Relaxed structures from a DFT study of As on Ge's site next to Sb on Ge's site in Ge (Fd-3m); at the measured lattice

They can include metastable forms, forms that only their symmetry keeps from distorting, and reference structures, such as a clean host or a free molecule. Many lattices were held, and may come from another functional. Learned potentials proposed many of the starting structures, and made any amorphous part.

A supercell with the defect (1 As, 214 Ge and 1 Sb atoms), relaxed in r2SCAN:
216
Lattice="-16.9712 0.0001 0 -0.0001 16.9732 0 0 0 -16.9735" pbc="T T T"
As -16.943 9.879 -16.952
Ge -16.265 0.708 -16.266
Ge -10.608 0.706 -16.263
Ge -4.957 0.713 -16.267
Ge -13.431 3.529 -16.261
Ge -7.777 3.537 -16.264
Ge -2.122 3.536 -16.263
Ge -16.259 6.366 -16.256
Ge -10.602 6.359 -16.261
Ge -4.939 6.372 -16.263
Ge -13.441 9.186 -16.258
Ge -7.78 9.194 -16.267
Ge -10.609 12.021 -16.261
Ge -4.967 12.043 -16.269
Ge -13.442 14.843 -16.263
Ge -7.787 14.857 -16.267
Ge -2.143 14.869 -16.271
Ge -2.165 9.136 -16.208
Ge -16.199 12.066 -16.199
Ge -6.368 2.123 -14.851
Ge -0.705 2.123 -14.85
Ge -14.847 4.945 -14.851
Ge -12.016 7.779 -14.852
Ge -6.361 7.783 -14.855
Ge -3.543 10.639 -14.857
Ge -0.736 13.448 -14.859
Ge -14.85 16.265 -14.855
Ge -9.193 16.271 -14.85
Ge -12.019 2.118 -14.848
Ge -3.533 4.947 -14.844
Ge -9.187 4.95 -14.848
Ge -0.729 7.724 -14.797
Ge -14.794 10.626 -14.793
Ge -9.192 10.608 -14.85
Ge -12.018 13.436 -14.844
Ge -6.377 13.445 -14.847
Ge -3.543 16.279 -14.848
Ge -13.433 0.699 -13.434
Ge -7.78 0.707 -13.436
Ge -2.12 0.708 -13.433
Ge -16.259 3.528 -13.431
Ge -10.607 3.534 -13.435
Ge -4.953 3.531 -13.438
Ge -2.124 6.315 -13.387
Ge -13.436 6.364 -13.436
Ge -7.771 6.362 -13.435
Ge -16.259 9.183 -13.438
Ge -10.602 9.188 -13.432
Ge -4.94 9.191 -13.444
Ge -13.385 12.022 -13.382
Ge -7.78 12.019 -13.433
Ge -2.116 12.018 -13.424
Ge -16.263 14.842 -13.445
Ge -10.605 14.853 -13.439
Ge -4.953 14.853 -13.437
Ge -14.844 2.116 -12.022
Ge -9.192 2.122 -12.022
Ge -3.533 2.123 -12.023
Ge -6.359 4.949 -12.021
Ge -0.699 4.92 -11.993
Ge -12.02 4.951 -12.024
Ge -14.847 7.779 -12.017
Ge -9.187 7.775 -12.023
Ge -3.533 7.772 -12.019
Ge -11.987 10.604 -11.99
Ge -6.357 10.605 -12.027
Ge -0.695 10.599 -12.02
Ge -14.841 13.438 -12.02
Ge -9.193 13.436 -12.023
Ge -3.536 13.439 -12.025
Ge -12.018 16.262 -12.021
Ge -6.364 16.268 -12.023
Ge -0.704 16.261 -12.027
Ge -16.264 0.704 -10.608
Ge -10.608 0.707 -10.608
Ge -4.952 0.709 -10.611
Ge -13.434 3.535 -10.607
Ge -7.779 3.536 -10.608
Ge -2.122 3.52 -10.593
Ge -16.259 6.359 -10.601
Ge -10.607 6.362 -10.607
Ge -4.953 6.365 -10.603
Ge -13.431 9.188 -10.602
Ge -7.777 9.191 -10.61
Ge -2.122 9.19 -10.608
Ge -16.261 12.023 -10.608
Ge -10.591 12.023 -10.59
Ge -4.951 12.022 -10.61
Ge -13.439 14.855 -10.604
Ge -7.783 14.853 -10.612
Ge -2.123 14.851 -10.61
Ge -12.02 2.122 -9.194
Ge -6.364 2.124 -9.196
Ge -0.704 2.115 -9.187
Ge -14.844 4.95 -9.189
Ge -9.192 4.95 -9.194
Ge -3.533 4.951 -9.195
Ge -12.019 7.776 -9.19
Ge -6.368 7.779 -9.195
Ge -0.705 7.778 -9.195
Ge -14.846 10.608 -9.195
Ge -9.182 10.607 -9.187
Ge -3.536 10.608 -9.199
Ge -12.022 13.437 -9.196
Ge -6.369 13.439 -9.202
Ge -0.706 13.44 -9.199
Ge -14.848 16.271 -9.194
Ge -9.193 16.267 -9.195
Ge -3.536 16.271 -9.201
Ge -13.436 0.708 -7.78
Ge -7.781 0.709 -7.781
Ge -2.125 0.71 -7.782
Ge -16.264 3.536 -7.777
Ge -10.608 3.535 -7.779
Ge -4.952 3.539 -7.782
Ge -13.433 6.362 -7.771
Ge -7.78 6.364 -7.779
Ge -2.12 6.361 -7.78
Ge -16.265 9.194 -7.78
Ge -10.608 9.191 -7.778
Ge -4.957 9.195 -7.786
Ge -13.433 12.019 -7.78
Ge -7.783 12.026 -7.782
Ge -2.124 12.024 -7.786
Ge -16.266 14.856 -7.784
Ge -10.614 14.853 -7.782
Ge -4.958 14.858 -7.791
Ge -14.848 2.122 -6.369
Ge -9.193 2.123 -6.366
Ge -3.536 2.128 -6.37
Ge -12.018 4.949 -6.361
Ge -6.364 4.951 -6.367
Ge -0.704 4.954 -6.36
Ge -14.851 7.782 -6.364
Ge -9.193 7.778 -6.37
Ge -3.544 7.776 -6.378
Ge -12.022 10.605 -6.362
Ge -6.376 10.61 -6.378
Ge -0.709 10.613 -6.37
Ge -14.844 13.444 -6.377
Ge -9.2 13.439 -6.371
Ge -3.543 13.444 -6.383
Ge -12.022 16.268 -6.367
Ge -6.367 16.27 -6.369
Ge -0.707 16.278 -6.377
Ge -16.266 0.712 -4.955
Ge -10.613 0.71 -4.952
Ge -4.958 0.719 -4.957
Ge -13.439 3.532 -4.954
Ge -7.783 3.54 -4.952
Ge -2.123 3.537 -4.951
Ge -10.605 6.367 -4.952
Ge -4.953 6.365 -4.952
Ge -7.787 9.195 -4.956
Ge -2.144 9.199 -4.968
Ge -16.27 12.041 -4.963
Ge -10.61 12.022 -4.951
Ge -4.983 12.044 -4.98
Ge -13.438 14.853 -4.952
Ge -7.793 14.858 -4.957
Ge -2.143 14.878 -4.977
Ge -16.263 6.373 -4.941
Ge -13.442 9.191 -4.942
Ge -3.592 10.613 -3.594
Ge -0.713 13.488 -3.587
Ge -12.022 2.124 -3.536
Ge -6.368 2.129 -3.538
Ge -0.705 2.126 -3.538
Ge -14.841 4.948 -3.536
Ge -9.193 4.951 -3.535
Ge -3.536 4.953 -3.538
Ge -12.018 7.772 -3.534
Ge -6.377 7.775 -3.545
Ge -0.737 7.787 -3.547
Ge -14.852 10.635 -3.544
Ge -9.197 10.608 -3.538
Ge -12.022 13.44 -3.539
Ge -6.383 13.445 -3.544
Ge -14.845 16.278 -3.543
Ge -9.2 16.272 -3.538
Ge -3.542 16.284 -3.543
Ge -16.199 9.127 -2.166
Ge -13.433 0.707 -2.118
Ge -7.783 0.71 -2.125
Ge -2.124 0.713 -2.123
Ge -16.261 3.535 -2.122
Ge -10.591 3.517 -2.122
Ge -4.951 3.538 -2.121
Ge -13.385 6.31 -2.121
Ge -7.78 6.361 -2.118
Ge -2.116 6.352 -2.117
Ge -10.609 9.189 -2.121
Ge -4.967 9.197 -2.142
Ge -13.423 12.018 -2.117
Ge -7.787 12.023 -2.122
Ge -16.27 14.864 -2.14
Ge -10.61 14.852 -2.121
Ge -4.983 14.88 -2.143
Sb -1.963 11.851 -1.951
Ge -14.846 2.123 -0.707
Ge -9.182 2.115 -0.706
Ge -3.536 2.126 -0.707
Ge -11.987 4.918 -0.703
Ge -0.694 4.948 -0.697
Ge -6.357 4.955 -0.704
Ge -14.794 7.721 -0.725
Ge -9.192 7.778 -0.707
Ge -3.543 7.785 -0.738
Ge -12.017 10.597 -0.696
Ge -6.367 10.612 -0.711
Ge -14.852 13.445 -0.734
Ge -9.197 13.439 -0.706
Ge -3.592 13.495 -0.712
Ge -12.022 16.263 -0.704
Ge -6.376 16.279 -0.709
Ge -0.709 16.271 -0.711
